formula & space group & method & remark & total magnetic moment per atom [Bohr magnetons per atom] \\
\hline
HgMg26Se27 & Fm-3m & hybrid DFT (HSE06) & - & 0.00 \\
MgLa2O4 & Cmce & hybrid DFT (HSE06) & - & 0.00 \\
Ba2MgTeO6 & Fm-3m & DFT (r2SCAN) & - & 0.00 \\
IrAuTe4 & P2/m & r2SCAN+rVV10 & - & 0.00 \\
HgYCsSe3 & Cmcm & r2SCAN+rVV10 & - & 0.00 \\
Y3N2 & R-3m & optB86b-vdW & - & 0.00 \\
PbS2 & P63mc & vdW-DF-cx & - & 0.00 \\
CeCoAl4 & Pmma & DFT (r2SCAN) & the magnetic order is undecided & 0.18 \\
Pt3Nb2 & Immm & r2SCAN+rVV10 & - & 0.00 \\
SrRu2Sb2 & I4/mmm & DFT (PBEsol) & - & 0.00 \\
beta-niobium subnitride & - & DFT (r2SCAN) & - & 0.00 \\
Os3Co & P63/mmc & DFT (r2SCAN) & - & 0.00 \\
SnZnAg6 & Pmm2 & DFT (r2SCAN) & - & 0.00 \\
Al2Na2Si3O10 & Fdd2 & DFT (r2SCAN) & - & 0.00 \\
Gd3Ga5O12 & Ia-3d & DFT (r2SCAN) & the magnetic order is undecided & 0.00 \\
V2HfO6 & Pbcn & hybrid DFT (HSE06) & the magnetic order is undecided & 0.22 \\
SnK2Te3 & Cmce & r2SCAN+rVV10 & - & 0.00 \\
Sr5Sn2As6 & Pbam & DFT (r2SCAN) & - & 0.00 \\
2H-copper scandium oxide & P63/mmc & r2SCAN+U+rVV10 & - & 0.00 \\
Pb23GeO24 & Amm2 & HSE06+D3 & - & 0.00 \\
Co3Al2B2 & Cmmm & DFT (PBEsol) & - & 0.00 \\
SnFe6Si & P4/mmm & DFT (r2SCAN) & - & 1.89 \\
Ga2CuTe4 & I-4 & r2SCAN+rVV10 & - & 0.00 \\
ReCrTa2 & Fm-3m & DFT (r2SCAN) & the magnetic order is undecided & 0.18 \\